Calculated properties

The reaction O-H* + Hf(NO3)4 → O-Hf(NO3)3* + HNO3 at a full inhibitor layer of bis(dimethylamino)dimethylsilane (bound by SiMe2(NMe2)2 + H* → SiC4H12N* + C2H7N; 2.1 per nm²), less one molecule per cell, on amorphous SiO2 with 4.1 OH/nm² (1.45 nm² surface unit cell, gas-phase pressure of 10 Pa) was studied in transition-state theory on optB88-vdW//r2SCAN+rVV10 (remark: not checked against measurements; one patch of a glass that a learned potential made; the reference layer relaxed to a lower form; the slab has a lower form; with estimated vibrations), where its Arrhenius E_a of the reaction from the adsorbed state at 250 °C equals 0.28 eV, its common logarithm of the forward reaction rate coefficient (per second, from the adsorbed state) at 250 °C equals 8.5, its base-10 logarithm of the reverse rate coefficient in s⁻¹ at 250 °C equals 13.0 and its log10 of the reaction probability per surface collision at 250 °C equals -0.2.